When gaseous Ta(N(CH3)2)4(HCOO) is calculated with ωB97X-D3(BJ), the molecular dipole moment is 1.39 D.